Computed values

formula & space group & system & functional & remark & ΔE_sub [eV] \\
\hline
Zr₆AuSn & Pm3̄ & Bi(Sn), 1 in 4 & HSE & - & 0.48 \\
Mg₃ZnO₄ & Imm2 & Cd(Zn), 1 in 4 & PET-MAD-S 1.6 (machine-learned potential) & - & 1.33 \\
ZB InP & - & Bi(In), 1 in 16 & HSE & doubtful: it includes the strain energy of another functional's geometry & 2.07 \\
Ca₂ZnGa₃Al₄ & P4̄m2 & Cu(Ga) (4-fold site), 1 in 12 & GGA-PBEsol & - & -0.09 \\
rhombohedral ScCuO₂ & - & Sr(Sc), 1 in 7 & GGA-PBEsol & - & 3.47 \\
Ba3SiO5 & I4/mcm & Au substituting for Si, 1 in 4 & PET-OMat-S (machine-learned potential) & - & 10.25 \\
In₃Ga₅Se₄S₄ & P1 & P(S) (site 2 of 4), 1 in 8 & HSE06+D3(BJ) & doubtful: it includes the strain energy of another functional's geometry & 2.22 \\
Ba5Ga2Al3Sn & P-6m2 & Cd substituting for Ga, 1 in 6 & HSE & - & 0.58 \\
Ti3AlC2 & P63/mmc & Ge substituting for C, 1 in 16 & PET-MAD-S 1.6 (machine-learned potential) & - & 3.82 \\
SrZn4Si3 & P4/mmm & Ba substituting for Sr, 1 in 4 & HSE & doubtful: it includes the strain energy of another functional's geometry & -0.07 \\
Cr3Si-type Nb₃Rh & - & Sb(Rh), 1 in 8 & LDA & - & 0.20 \\
Hg₂Ge₂P₃As & C2 & Si(P) (site 2 of 2), 1 in 12 & r²SCAN & - & 0.99 \\
Ca3SiO5 & P63mc & Cl substituting for O (site 3 of 3), 1 in 20 & HSE & - & 5.18 \\
NiCuAl₂ & Fm3̄m & Li(Cu), 1 in 8 & r²SCAN & - & 0.10 \\
SrPb3S4 & Cmmm & Cl substituting for S (next to 5 Pb and 1 Sr), 1 in 16 & r²SCAN & doubtful & 0.04 \\
HfZr₂NbN₄ & P4/mmm & Bi(Zr), 1 in 8 & MACE-MPA-0 (machine-learned potential) & - & 7.42 \\